Calculated properties

Formula & Symmetry & Case & Theory & Remark & Result \\
\hline
Zr$_2$Nb$_3$C$_2$N$_3$ & Cm, no. 8 & +4.5% strain along [100], no Poisson relaxation & r2SCAN & doubtful: it includes the strain energy of another functional's geometry & energy relative to the unstrained cell 12.40 meV/atom \\
PtPd3Ge4 & Pm & -3% biaxial strain in the (001) plane, other dimensions held & MACE-MPA-0 (machine-learned potential) & - & energy relative to the unstrained cell 27.98 meV/atom; mean in-plane stress, positive in tension -9.846 GPa \\
Cs$_2$FCl & R$\bar{3}$m, no. 166 & -1.2% isotropic strain within the (0001) plane & r2SCAN & - & energy relative to the unstrained cell 0.885 meV/atom; mean in-plane stress, positive in tension -0.274 GPa \\
rutile hafnium(IV) oxide & - & +2.4% isotropic strain within the (001) plane & PBE & - & energy relative to the unstrained cell 15.34 meV/atom; mean in-plane stress, positive in tension 8.059 GPa \\
anatase TiO2 & I41/amd & +3% biaxial strain in the (001) plane & r2SCAN & - & energy relative to the unstrained cell 19.33 meV/atom; mean in-plane stress, positive in tension 9.104 GPa \\
RuAl$_2$ & I4/mmm, no. 139 & -1% isotropic strain within the (001) plane & PBE & - & energy relative to the unstrained cell 2.846 meV/atom; mean in-plane stress, positive in tension -3.240 GPa \\
zirconium disulphide & P$\bar{3}$m1, no. 164 & -1.5% isotropic strain within the (0001) plane & PET-OMat-S+D3(BJ) (machine-learned potential) & - & energy relative to the unstrained cell 4.486 meV/atom; mean in-plane stress, positive in tension -2.306 GPa \\
TiNb$_3$Ru$_4$ & P4/mmm, no. 123 & -2.4% isotropic strain within the (001) plane & SevenNet-0 (machine-learned potential) & - & energy relative to the unstrained cell 4.675 meV/atom; mean in-plane stress, positive in tension -1.735 GPa \\
C$_3$Si$_2$ & R3m, no. 160 & biaxially strained by -3% in the (11$\bar{2}$0) plane, cell otherwise fixed & MEAM (force field) & - & energy relative to the unstrained cell 19.94 meV/atom; mean in-plane stress, positive in tension -15.03 GPa \\
Ba3Ti2ZrO9 & Cmmm & -0.8% biaxial strain in the (001) plane & PBE & - & energy relative to the unstrained cell 1.966 meV/atom; mean in-plane stress, positive in tension -2.649 GPa \\
Fe4NiMgO8 & #160 & under biaxial strain of -1.6% in the (0001) plane & rigid-ion Morse (force field) & not the ground state & energy relative to the unstrained cell 5.598 meV/atom; mean in-plane stress, positive in tension -5.639 GPa \\
Si$_8$CGe$_7$ & Amm2, no. 38 & +2% strain along [100], no Poisson relaxation & PET-MAD-S 1.6 (machine-learned potential) & - & energy relative to the unstrained cell 3.782 meV/atom; uniaxial stress, positive in tension 3.027 GPa \\